Calculated properties

Compound, Case, Method, Remark, Result
the reaction Ru(Cp)* → Ru(cyclo[CCHCHCHCH])* + H* on Ru(0001) precovered with 3.9 O per nm², 1.02 nm² cell, rev-vdW-DF2, this method puts whole depositions too far uphill, reaction energy (each species adsorbed separately) 0.53 eV
bare Mo(110), "reaction TaCl5 → TaCl2* + Cl* + Cl* + Cl* (in which further bonds part too), 1.12 nm² cell", optB88-vdW//r2SCAN+rVV10, not checked against measurements; other bonds change too, "reaction energy (from the separated reactants to the adsorbed products, with the surface annealed) -4.92 eV"
amorphous SiO2, "reaction Si-O + HBr → Si-Br + H-O of one molecule with one Si-O bond, at one 1.64 Å bond picked for a low transition state, with the attacked Si bonded to 4 O, and the leaving O to 2 Si at an angle of 128° to the bond", PBE0-D3(BJ) on r2SCAN+rVV10 geometries, the same calculation in r2SCAN+rVV10 missed its lab check on reaction energies; a learned potential made the glass, "reaction energy (from the free gas and the empty glass, negative if favourable) -0.08 eV"
decomposition of surface-bound H2 to 2 surface-bound hydrogen atoms on Rh(111) already carrying 9.9 O per nm², periodic surface cell of 1.01 square nanometres, rev-vdW-DF2, not checked against measurements; the search may have missed a lower arrangement of the layer, reaction energy (each species adsorbed separately) -0.02 eV
the reaction MoO(OH)Br2* → MoOBr2* + OH* on Si-terminated hexagonal MoSi2(10-11), -, r2SCAN+rVV10//rev-vdW-DF2, this method puts whole depositions too far uphill, reaction energy (each species adsorbed separately) -0.88 eV
a-Si3N4 surface bearing 4.3 NH2 groups and 4.3 NH groups per nm², "reaction N-H* + Si2H6 → N-SiH2(SiH3)* + H2, 1.16 nm² periodic slab model", rev-vdW-DF2//r2SCAN+rVV10, not checked against measurements; its edge-sharing tetrahedra may be unusually reactive; one patch of a glass that a learned potential made; the slab has a lower form, reaction energy (from the separated reactants to the adsorbed products) -0.67 eV; reaction energy (from the separated reactants to the separated products) -0.61 eV; desorption energy of the gaseous product 0.06 eV
Ti(N(CH3)2)Cl2* → TiCl2* + N(CH3)2* on the Al-terminated γ-TiAl(110) surface, -, optB88-vdW//rev-vdW-DF2, this method puts whole depositions too far uphill, reaction energy (each species adsorbed separately) 0.32 eV